Simulation summary

r2SCAN meta-GGA run on ordered Sn0.375Si0.125Ge0.5 (R3) finished: N(E) within ~0.4 eV of EF = 0.275 states/eV per atom, enthalpy of mixing ΔH_mix from the R3 end members Sn3Ge5 and Sn3Si5 = -7.744 meV atom⁻¹
DFT (PBEsol) run on Ti5Si3C (P63/mcm) finished: N(E) within ~0.4 eV of EF = 0.565 states/eV per atom
r2SCAN meta-GGA run on LiMgCo12P8 (P-6m2) finished: N(E) within ~0.4 eV of EF = 0.531 states/eV per atom, enthalpy of mixing ΔH_mix from the P-6m2 end members MgCo6P4 and LiCo6P4 = -1.753 meV atom⁻¹
r2SCAN meta-GGA run on Nb3S3Te2Se, two-dimensional crystal (remark: doubtful: the average over energy may be far from the value at the Fermi level itself, and can even change the other way) finished: N(E) within ~0.4 eV of EF = 0.711 states/eV per atom
vdW-DF-C09 run on Ti2Na2Sb2O (I4/mmm), Mg replacing Na (Mg_{Na}), 10% Mg finished: N(E) within ~0.4 eV of EF = 0.487 states/eV per atom
r²SCAN+D3(BJ) run on GaIn2S4 (P3m1), neutral In vacancy (V_{In}) (4-fold site), 28-atom cell (remark: doubtful) finished: N(E) within ~0.4 eV of EF = 0.116 states/eV per atom
TPSS run on Sn2Cu3Ag3 (Pm), Cd replacing Ag (Cd_{Ag}) (site 1 of 3), 16.7% Cd finished: N(E) within ~0.4 eV of EF = 0.250 states/eV per atom
PW91 run on SnSi5C4Ge2 (P3m1), Bi replacing Si (Bi_{Si}) (site 4 of 5), 1 in 15 finished: N(E) within ~0.4 eV of EF = 0.150 states/eV per atom
r²SCAN+rVV10 run on MoTaTe4 (P-6m2), Sb substituting for Mo, 1 in 4 (remark: doubtful: the cells may differ in a second way, such as a distortion that only some of them made, so their differences needn't come from the stated change) finished: N(E) within ~0.4 eV of EF = 0.574 states/eV per atom
DFT (PBE) run on NiCo2S4 (nickel cobalt sulfide) (I41/amd), Ge replacing Co (Ge_{Co}), 1 in 8 finished: N(E) within ~0.4 eV of EF = 0.564 states/eV per atom
rSCAN run on rhombohedral B13C2, neutral B vacancy (V_{B}) (next to 2 C), 30-atom cell finished: N(E) within ~0.4 eV of EF = 0.131 states/eV per atom
TPSS run on Ir (iridium), neutral interstitial Ir (Ir_{i}), 27-atom cell finished: N(E) within ~0.4 eV of EF = 0.931 states/eV per atom
DFT (PBE) run on Pd2BaPAs (P4mm) finished: N(E) within ~0.4 eV of EF = 0.381 states/eV per atom
DFT (PBEsol) run on TcReO6 (P4/mmm), neutral Tc vacancy (V_{Tc}), 32-atom cell (remark: doubtful) finished: N(E) within ~0.4 eV of EF = 0.332 states/eV per atom
r2SCAN meta-GGA run on TaTi3Si8 (Amm2) finished: N(E) within ~0.4 eV of EF = 0.320 states/eV per atom
DFT (PBEsol) run on MnTe (manganese telluride) (P-3m1), Fe replacing Mn (Fe_{Mn}), under -3% of biaxial strain in the (0001) plane, 1 in 18 finished: N(E) within ~0.4 eV of EF = 0.298 states/eV per atom, spin polarisation in the vicinity of the Fermi level = 28.66 %, M_tot per cell = 1.074 μB, largest atomic spin magnetic moment = 4.010 μB